DFT-PBE gives the (010) surface of MgCu2TiO4 (C2/m) (6.1 Å film) a conduction band minimum below the vacuum level of 3.3 eV.

DFT-PBEsol predicts that the (11-20) face of rhombohedral ordered Sc0.5Al0.5N (R-3m) (slab thickness = 9.1 Å) has a conduction band minimum below the vacuum level of 2.9 eV.

DFT-HSE06 predicts that the (110) face of NaCl-type barium monosulfide (slab thickness = 11.2 Å) has a conduction band minimum below the vacuum level of 1.8 eV. As measured, BaS (cubic, Fm-3m) has an electron affinity of 0.84 eV (800 K).

DFT-PBEsol gives the (11-20) face of CuPt-ordered GaAs0.5Sb0.5 (R3m) (slab thickness = 4.2 Å) a conduction band minimum below the vacuum level of 3.8 eV.

DFT-PBEsol predicts that the (010) surface of In4GaAs2Sb3 (Cm) (6.7 Å film) has a conduction band minimum below the vacuum level of 4.6 eV.

DFT-r2SCAN predicts that the (100) surface of FeB2 (Pnma) (4.8 Å film) has a conduction band minimum below the vacuum level of 5.2 eV.

PBE0@PBE predicts that a 2D slab of ordered Ge0.5Si0.5P has a conduction band minimum below the vacuum level of 3.4 eV.

r²SCAN+D3(BJ) gives a 2D slab of monoclinic Bi3SbTe6 (Cm) (2L) (remark: doubtful) a conduction band minimum below the vacuum level of 4.4 eV.